Calculated properties

formula  space group  case  functional  remark  result
B2Al4N5P  P3m1  -  BEEF-vdW  -  cell volume per atom 10.6 Å³/atom
PbSn4GeS2Te4  Cm  -  LDA  -  computed E_gap 0.24 eV
TaMo3Se7Te  P3m1  at 3 GPa  optB88-vdW  -  cell volume per atom 21.1 Å³/atom
HfVO4  I41md  -  PET-OMat-S (machine-learned potential)  without LO-TO splitting  highest Γ-point phonon frequency 780 1/cm
Al3As2Sb  P6_3mc  -  TASK  -  electron band mass 0.33 mₑ
TlRb2CsCl4  I4/mmm  -  PET-OMat-S+D3(BJ) (machine-learned potential)  doubtful: the cell and its end members may not have kept one structure  formation energy referenced to the I4/mmm phases of Rb3TlCl4 and Cs3TlCl4 4.777 meV/atom
Al2PAs  P3m1  -1.2% (0001) biaxial strain  r²SCAN  -  cell volume per atom 21.2 Å³/atom
Sn2ZnMgAs4  I-4  -  r²SCAN  -  lowest optical-branch frequency at the BZ center (negative for an imaginary mode) 65.31 1/cm
Tl2TeS4  I4/m  -  r²SCAN  -  maximum zone-centre phonon frequency ω_max of the modelled cell 317.7 1/cm
TlMgO6Br  P312  -  HSE  -  cell volume per atom 11.3 Å³/atom
IrZrLiSi  F-43m  -  GGA-PBEsol  without LO-TO splitting  highest Γ-point phonon frequency 428 1/cm
RuB  Immm  -  LDA  -  DOS within ~0.2 eV of EF 0.307 states/eV per atom; Fermi-surface average of vF 6.229 10⁵ m/s
GaAgPdHf  F-43m  -  MACE-MPA-0 (machine-learned potential)  -  lowest optical-branch frequency at the BZ center (negative for an imaginary mode) 96.30 1/cm
Ga4As3Sb  R3m  -  HSE  -  ΔEf -0.38 eV/atom
GeSc2S4  R3m  -  rVV10  -  cell volume per atom 22.2 Å³/atom
CuBi2F8  C2/m  -  HSE  -  ⟨dNN⟩ (Cu site, 6-fold coordination) 2.025 Å
Al4Au5PtCa2  Cmmm  -  PET-OMAD-S (machine-learned potential)  -  ΔEf -0.63 eV/atom
AuSn2I7  P-1  -  r²SCAN  -  ΔEf -0.51 eV/atom
Zn6Au2CuNb3  Cmmm  uniaxial strain ε = -2.4% along [010]  optB88-vdW  -  DOS within ~0.4 eV of EF 0.414 states/eV per atom
ScCoAl5  P4/mmm  -  PBEsol+DMFT  -  max. long-lived d moment (PM state) 0.047 μ_B; highest instantaneous on-site magnetic moment of the d electrons 1.307 μ_B; effective mass enhancement 1.082
Mg2SrCs2S4  C2/m  -  GGA-PBEsol  -  polycrystalline shear modulus in the Voigt-Reuss-Hill approximation 16.16 GPa; VRH-averaged elastic modulus E 40.37 GPa; Poisson's ratio (Hill) 0.249; longitudinal sound velocity vl (polycrystalline) 3.772 km/s; transverse sound velocity vt of the polycrystalline aggregate 2.181 km/s
SiAsN  P213  -  GGA-PBEsol  -  cell volume per atom 12.0 Å³/atom
SnFe5  Cmmm  -  r²SCAN  -  ΔEf 0.09 eV/atom
AlCuPt2  Pmmm  -  LDA  -  cell volume per atom 13.3 Å³/atom
GdGa3O6  R3  -1.2% uniaxial strain along [0001]  PET-OMat-S (machine-learned potential)  without LO-TO splitting  highest Γ-point phonon frequency 638 1/cm
YLi2O6I  R-3  -  mBEEF  -  cell volume per atom 11.5 Å³/atom
VTe2  P-3m1  constrained to the SnTe2 lattice  BEEF-vdW  -  DOS within ~0.2 eV of EF 1.705 states/eV per atom; Fermi-surface average of vF 1.972 10⁵ m/s; spin polarisation near the Fermi level 67.01 %; max. atomic spin moment ms 2.009 μ_B
PdCu6Zn  P4/mmm  -  LDA (VWN)  -  computed E_gap 0.00 eV
Sr2CaPbTe4  P2/m  +0.5% uniaxial strain along [001]  GGA-PBEsol  -  static εr 17.1
AuCo7  Fm-3m  -  GGA-PBEsol  -  incompressibility 228 GPa
SnGe7As8Se8  P2  -  r2SCAN+D3(BJ)  -  electron band mass 0.44 mₑ
MoMnN2  P6_3/mmc  -  optPBE-vdW  not the ground state  computed E_gap 0.00 eV